Simulation summary

Compound; Case; Functional; Remark; Bader charge of O (ground state) [e]; Bader charge of O (with the core hole, counting its charge) [e]
α-cristobalite SiO2(101) with 4.9 single silanols per nm²; "surface O atom (bonded to H and Si, and to Ge of the adsorbate; donating an H bond to O; level with the adsorbate-free surface's top heavy atom) beside intact adsorbed GeF4, coverage 0.61 per nm²"; r2SCAN on r2SCAN+rVV10 geometries; at best metastable, as a reacted form is lower; -1.46; -0.91